DFT results

compound, space group, system, method, surface electron affinity [eV]
(001) FeI₂ surface, "C2/m, #12", "I termination above Fe, from the bulk band edges", HSE06, 3.64
(123) Fe₃Tl₂S₄ surface, "Ibam, #72", "2 Fe termination above Fe, from the bulk band edges", HSE06, 3.27
(201) Ni₃Zn₂O₈ surface, "C2/m, #12", "half a layer of Ni termination above 2 O, from the bulk band edges", r2SCAN+U, 5.45
β-FeSe, P4/nmm, "(001) surface, ending in Se over 2 Fe, from the bulk band edges", HSE06, 3.64